Computed values

## Zn2ZrTiO6 in R-3, R-3 order with 100% unlike pairs
DFT (PBE) results
remark: doubtful
mean electron effective mass: 3.12 electron masses

## nickel titanium in P4/nmm, under 7.5 GPa
PET-MAD-S 1.6 (machine-learned potential) results
enthalpy relative to the P-6m2 structure: -177.3 meV/atom

## InGa2AlSe6 in Cm
DFT (PBEsol) results
formation energy: -0.50 eV per atom

## nickeline (NiAs) in P63/mmc
DFT (PBE) results
density: 7.632 g/cm³
mean distance to the nearest neighbour: 2.455 Å
lattice constant a: 3.647 Å
lattice constant c: 5.047 Å
mean distance from the Ni site to its 8 nearest neighbours: 2.472 Å
experiment: density = 7.57 g/cm³ (niccolite, 273 K), a = 3.619, c = 5.044 Å (B8_1)

## Zr2SSeTe2 in P3m1, +2.25% shear strain between [11-20] and [1-100]
PBE+D3(BJ) results
computed band gap: 0.00 eV

## TaNbO5 in P21/m
DFT (PBEsol) results
hole mass (harmonic mean over directions): 2.380 m_e

## linnaeite (tricobalt tetrasulfide), ε_[001] = +0.75%, uniaxial
DFT (PBE) results
density of states within about 0.4 eV of the Fermi level: 0.613 states/eV per atom

## Mn-Fe-Co compound MnFeCo6 in P4/mmm
MEAM (force field) results
elastic constant C44: 103.0 GPa

## gold
WC results
elastic constant C44: 34.79 GPa
Poisson's ratio (Hill average): 0.436
longitudinal speed of sound in a polycrystal: 3.278 km/s
transverse speed of sound in a polycrystal: 1.107 km/s
elastic Debye temperature: 145.5 K
experiment: C44 = 41.5 GPa (fcc, single crystal, 298 K, adiabatic), Poisson's ratio = 0.42 (hard drawn), longitudinal speed of sound = 3200 m/s (298 K, approximate typical value), transverse speed of sound = 1190 m/s, or 1.19 km/s (fcc), Debye temperature = 165 K (low-temperature value)

## InBiS in P3m1
DFT (PBE) results
density of states within about 0.4 eV of the Fermi level: 0.415 states/eV per atom

## Rb2CdSe2O6 in R-3m
PW91 results
mean electron effective mass: 0.62 electron masses

## ordered AlP0.5As0.5 in Cm
DFT (PBE) results
computed smallest direct gap: 1.746 eV

## molybdic oxide, freestanding sheet, in-plane strain: +1.5%, biaxial
GLLB-SC results
hole mass (harmonic mean over directions): 1.409 m_e

## strontium zirconium ruthenium oxide Sr2ZrRuO6 in I4/m
SevenNet-0 (machine-learned potential) results
remark: without LO-TO splitting
highest zone-center phonon frequency: 748 cm⁻¹

## cubic perovskite lanthanum aluminum oxide, ε_[110] = +3%, uniaxial
DFT (PBEsol) results
computed band gap: 3.10 eV
experiment: unstrained LaAlO3 (amorphous): band gap = 5.6 eV

## NbWCN in Pmma, -4.5% (001) biaxial strain
r2SCAN meta-GGA results
lattice constant a: 5.298 Å
lattice constant b: 2.828 Å
lattice constant c: 5.277 Å
density: 12.72 g/cm³
mean distance to the nearest neighbour: 2.145 Å
shortest distance from W to its first shell of neighbours: 2.135 Å

## alpha-quartz silicon dioxide
DFT (PBE) results
computed band gap: 5.61 eV
experiment: band gap = 9.0 eV (quartz, approximate)

## GeSSe in Cc
HSE06 hybrid DFT results
computed smallest direct gap: 2.906 eV

## ZrPtS4 in P2/m, -4.5% uniaxial strain along [010]
GW (G0W0 from PBE) results
computed band gap: 1.23 eV

## orthorhombic platinum silicide
DFT (PBEsol) results
density of states within about 0.2 eV of the Fermi level: 0.225 states/eV per atom

## K2BiAsSnS6 in P3
MACE-MPA-0 (machine-learned potential) results
volume: 27.8 Å³ per atom

## beryllium zinc sulfide BeZnS2 in P3m1
optB88-vdW results
mean electron effective mass: 0.61 electron masses

## wurtzite AlSb in P63mc, -0.5% biaxial strain in the (11-20) plane
PET-OMat-S (machine-learned potential) results
energy relative to the unstrained cell: 0.480 meV/atom
mean in-plane stress, positive in tension: -0.502 GPa

## lead cobalt zinc selenide Pb2CoZnSe4 in P4/mmm
DFT (PBEsol) results
density: 6.460 g/cm³
mean distance to the nearest neighbour: 2.485 Å
lattice constant a: 4.621 Å
lattice constant c: 10.29 Å
mean distance from the Se site to its first shell of neighbours: 2.295 Å

## lead tin ruthenium oxide Pb3SnRu2O9 in P4/mmm, +1.5% (110) biaxial strain, out-of-plane dimension fixed
DFT (PBEsol) results
mean distance to the nearest neighbour: 2.153 Å
shortest distance from Ru to its first shell of neighbours: 1.954 Å
longest distance from Ru to its first shell of neighbours: 2.008 Å

## PrPd2Sb2 in I4/mmm
PBE+U results
net magnetic moment: 0.47 μB per atom

## Pb5SeTe4 in R-3m, -1.5% uniaxial strain along [11-20]
DFT-LDA results
volume: 30.8 Å³ per atom

## Ru3Mo2NiCu2 in C222
DFT (PBEsol) results
volume: 13.0 Å³ per atom

## Si2CGe in R3m, -1.6% (0001) biaxial strain
PET-OMat-S (machine-learned potential) results
volume: 15.0 Å³ per atom

## Zr6NiZn in Pm-3, +1.6% uniaxial strain along [111]
PET-MAD-S 1.6 (machine-learned potential) results
energy relative to the unstrained cell: 1.480 meV/atom
uniaxial stress, positive in tension: 1.447 GPa

## GeInSbSe4 in I-4m2
SevenNet-0 (machine-learned potential) results
formation energy: -0.25 eV per atom

## GST-225 in Cm, +1.2% (100) biaxial strain
r2SCAN meta-GGA results
longest distance from Te to its first shell of neighbours: 3.450 Å
strain normal to the (100) plane: -0.575 %